DFT results

At the DFT (PBEsol) level, ordered Si0.25Ge0.75C (space group P-43m) (+3% biaxial strain parallel to (111)) shows a static dielectric constant ε0 of 11.4.

At the DFT-LDA level, VW3CN3 (space group P3m1) shows an electronic density of states near the Fermi level (within about 0.2 eV) of 0.434 states/eV per atom.

At the PBE+U level, MnIrSr2O6 (space group P2_1/c) shows a magnetization M of 0.20 Bohr magnetons per atom.

At the r2SCAN meta-GGA level, TlKBr2 (space group P-3m1) shows a CBM effective mass of 0.41 mₑ.

According to DFT (PBEsol), Ni2RuCuAl2 (space group P-4m2) has an electronic density of states near the Fermi level (within about 0.2 eV) of 0.838 states/eV per atom.

According to PET-MAD-S 1.6 (machine-learned potential), Al2Ba3Si2 (space group Immm) has an enthalpy of formation of -0.47 eV per atom.

At the DFT (PBEsol) level, ScY2Ba4SbSe10 (space group Cm) shows a CBM effective mass of 0.45 mₑ.

At the DFT (PBE) level, ordered Hf0.25Zr0.75Se2 (space group C2/m) shows a mean atomic volume of 26.3 Å3/atom.

According to r2SCAN meta-GGA, ordered Cd0.5Zn0.5Se0.5Te0.5 (space group P3m1) (remark: doubtful: it includes the strain energy of another functional's geometry) has an enthalpy of formation of -0.59 eV per atom.

According to DFT (PBE), stannite Cu2HgSiTe4 (space group I-42m) (-0.75% uniaxial strain along [110]) (remark: doubtful) has a uniaxial stress σ (positive in tension) of -0.375 GPa.

According to RPBE+SOC, Sn2CGe (space group Cm) has a calculated bandgap of 0.00 eV.

At the DFT (PBEsol) level, In3Ta2 (space group P4/m) shows an electronic density of states near the Fermi level (within about 0.2 eV) of 0.565 states/eV per atom, a G_VRH of 46.05 GPa, an E_VRH of 123.3 GPa, a single-crystal elastic constant C11 of 192.0 GPa, a single-crystal elastic constant C12 of 100.6 GPa and a single-crystal elastic constant C13 of 96.69 GPa.

According to MACE-MPA-0 (machine-learned potential), Ni3Cu3Sn2 (space group R3m) (at 1.5 GPa) has a mean atomic volume of 13.5 Å3/atom.

At the PET-OMAD-S (machine-learned potential) level, Sn3Hg (space group P6_3/mmc) shows a mean atomic volume of 25.5 Å3/atom.

According to DFT (PBE), Co2Fe15La2 (space group R-3m) has an enthalpy of formation of 0.07 eV per atom.

According to TPSS, ordered YSc0.5Al0.5N2 (space group R-3m) (remark: doubtful: it includes the strain energy of another functional's geometry) has an enthalpy of formation of -1.60 eV per atom.

According to DFT (PBEsol), InCu2ScO4 (space group P-3m1) (remark: doubtful) has a hole eff. mass (directional harmonic avg.) of 2.342 mₑ.

According to PBE+D3(BJ), barium hydride (space group Pnma) has a calculated min. direct gap of 3.386 eV.

At the DFT (PBE) level, ordered Si0.5Ge0.5 (space group C2/c) (at a pressure of 2 GPa) shows a hole eff. mass (directional harmonic avg.) of 0.148 mₑ.

At the DFT (PBE) level, tantalum dioxybromide (space group P4/mmm) (remark: doubtful) shows a CBM effective mass of 0.40 mₑ.

According to DFT (PBE), HfVTi2O8 (space group Pmm2) (remark: doubtful: it includes the strain energy of another functional's geometry) has an enthalpy of formation of -2.85 eV per atom.

At the DFT (PBE) level, CuIr2 (space group I4/mcm) (at the lattice parameters of Co2Cu) shows a calculated bandgap of 0.00 eV.

At the SevenNet-0 (machine-learned potential) level, BaNbMnSb2 (space group I-4m2) shows a B0 of 52 GPa.

At the DFT (PBE) level, AlCuAgPt (space group Pmmm) (at a pressure of 6 GPa) shows an electronic density of states near the Fermi level (within about 0.2 eV) of 0.361 states/eV per atom and an average band velocity magnitude at EF of 7.137 10⁵ m/s.